DFT results

TASK on r2SCAN geometries run on Al-site-doped AlAs (F-43m) with 3.4×10²⁰ Si atoms per cm³ (1.56% of that sublattice), without spin-orbit coupling, periodic arrangement of neutral dopant atoms, undoped bulk r2SCAN cell dimensions (remark: not checked against measurements) finished: Fermi level position above the conduction band edge of the undoped host in the rigid-band approximation (RBA) at the same electron count = 0.231 eV, density of states at E_F with the host bands unperturbed and E_F shifted to give the same electron concentration = 2.4e+21 per eV per cm³